First-principles data

1. ZrAu<sub>2</sub>Al in Fm-3m, No. 225: LDA density of states within about 0.2 eV of the Fermi level 0.332 states/eV per atom, mean Fermi velocity 7.074 10⁵ m/s
2. Ga<sub>2</sub>SeS<sub>3</sub> in P1, No. 1: r2SCAN lattice constant a 3.719 Å, lattice constant b 5.977 Å, lattice constant c 6.880 Å, density 3.755 g/cm³, mean distance to the nearest neighbour 2.244 Å, mean distance from Se to its 2 nearest neighbours 2.327 Å
3. Ru<sub>7</sub>Pt in Fmm2, No. 42: HSE06 (remark: doubtful: it includes the strain energy of another functional's geometry) formation energy 0.04 eV/atom
4. Sr<sub>2</sub>BiSbO<sub>6</sub> in R-3, No. 148: HSE06 lowest optical phonon at the zone centre (negative if imaginary) 72.28 cm⁻¹
5. TaAs in I4<sub>1</sub>md, No. 109, +1.5% [001] uniaxial strain: SOGGA11 lowest optical phonon at the zone centre (negative if imaginary) 114.4 cm⁻¹
6. CaMgAg<sub>4</sub>Se<sub>8</sub> in I-4, No. 82: HSE06 elastic Debye temperature 169.8 K
7. MoRu<sub>2</sub>Si in P4/mmm, No. 123: HSE06 (remark: doubtful: it includes the strain energy of another functional's geometry) formation energy -0.48 eV/atom
8. ZrTa2Nb3 in P4/mmm: PBEsol+DMFT largest lasting moment of a d shell in the paramagnet 0.169 μB, largest instantaneous moment of a d shell 1.762 μB, mass enhancement of the quasiparticles 1.071